{"compound": "an isolated pair of neutral Na and Se atoms", "system": "lowest electronic state found, relative to the separate atoms", "method": "scalar-relativistic MP2", "remark": "not checked against measurements", "interaction energy (0.2 Å apart) [eV]": 7181.3, "interaction energy (0.25 Å apart) [eV]": 4546.1, "interaction energy (0.3 Å apart) [eV]": 2980.1, "interaction energy (0.35 Å apart) [eV]": 2022.5, "interaction energy (0.4 Å apart) [eV]": 1417.1, "interaction energy (0.45 Å apart) [eV]": 1024.8}